Computed values

At the DFT (r2SCAN) level, ruthenium-99 Mössbauer spectra of Ru5VY2Si2 (P4/mbm) shows a mean isomer shift δ with respect to metallic ruthenium of -0.25 mm/s.